With PET-OMat-S (machine-learned potential), we obtain for the (11-20) surface of Ag2 Br1 Cl4 Cu3 (R3m, rhombohedral) (5.9 Å film) an E$_{surf}$ of -0.04 J m-2.
With GGA-PBEsol, we obtain for the (11-20) surface of Co1 Ni2 Si6 (P-3m1, trigonal) (3.8 Å film) an E$_{surf}$ of 1.64 J m-2.
Calculations on the (010) surface of WZrSi2 (Pmc21) (10.0 Å film) with GGA-PBE yield an E$_{surf}$ of 1.94 J m-2.
Calculations on the (100) surface of ZrO2 (Pca21) (5.3 Å film) with DFT-LDA (remark: doubtful: it includes the strain energy of another functional's geometry) yield an E$_{surf}$ of 1.58 J m-2. Measurements on ZrO2 (amorphous) find a mean surface energy of 0.7 J/m² (surface enthalpy, derived from calorimetric data).